1. hexagonal ZnS(10-10) on top of cubic AlAs(110): r2SCAN+rVV10 ideal work of separation 0.528 J/m2, shortest interatomic distance across the interface 2.34 Å, interface dipole barrier 0.403 eV